Q: What does r2SCAN+rVV10 give for the monoclinic As₃Cd₂PPb₂(311̄) surface in C2?
A: The surface formation energy is 0.51 J/m².